Simulation summary

RuSi₁₅C₁₆ (I-43m, No. 217) was studied in DFT (r2SCAN), where its formation energy equals -0.18 eV/atom.
Within DFT (r2SCAN), Ti₄NbN₄ (I4/m, No. 87) is found to have a surface energy of the lowest termination of the easiest face at the N-rich limit of 1.64 J/m² and a work function of the lowest termination of the easiest face at the N-rich limit of 2.91 eV.
Ca3AsP2 (P-62m) was studied in DFT (r2SCAN), where its formation energy equals -1.27 eV/atom.
Within DFT (r2SCAN), cubic mercury difluoride is found to have a density of 9.27 g/cm³, an energy above competing phases of -218 meV/atom and a cohesive energy of 2.33 eV/atom. Measurements on HgF2 (Fm-3m) find a cohesive energy of 2.25 eV per atom (heats of formation).
Within DFT (r2SCAN), ScCu₄Sn(110) (F-43m, No. 216) is found to have a surface energy of 1.14 J/m2.
A neutral O vacancy in CaNb8O14 (Pbam) was studied in DFT (r2SCAN), where its change of the net moment by a vacancy equals 0.63 μB.
NiGeSb (Pbca, No. 61) was studied in DFT (r2SCAN), where its magnetic moment equals 0.00 μB/atom.
Within hybrid DFT (HSE06), CuZnGaS3 (I-42d) is found to have a calculated band gap of 2.41 eV.
Within r2SCANh, SnGe₇Si₁₆S₄₈ (C2, No. 5) is found to have a calculated band gap with spin-orbit coupling of 2.74 eV, a density of 2.63 g/cm³ and an energy above competing phases of 70 meV/atom.
Th₅Rh₂(11-1) (C2/c, No. 15) was studied in DFT (r2SCAN), where its surface energy equals 1.19 J/m2.
A neutral S monovacancy in Bi₃InS₆ (P2₁/m, No. 11) (S-rich) was studied in HSE06+D3, where its formation energy equals 1.69 eV.
potassium cuprate(III) (Cmcm, No. 63) (start: r²SCAN) was studied in G0W0 from r2SCAN, where its excess of the least direct gap over the band gap by G0W0 from r2SCAN equals 0.41 eV.
Within r2SCAN+rVV10, La₄BiTe₃ (I4/mmm, No. 139) is found to have an elongation of the equilibrium shape of 1.01, a flatness of the equilibrium shape of 1, a mean surface energy of the equilibrium shape of 0.62 J/m², a formation energy of a 5 nm particle of -1.523 eV per atom and a sphericity of the equilibrium shape of 0.82.
Within DFT (r2SCAN), Fe2TiSi (Fm-3m) is found to have an energy of the cheapest swap of two unlike atoms of 2.06 eV.
Within DFT (PBEsol), CdTi₆N₄ (Cmcm, No. 63) is found to have a bulk modulus of 207 GPa.
The (11-21) surface of GeTe2 (P-3m1) was studied in r2SCAN+rVV10, where its surface energy equals 0.38 J/m2.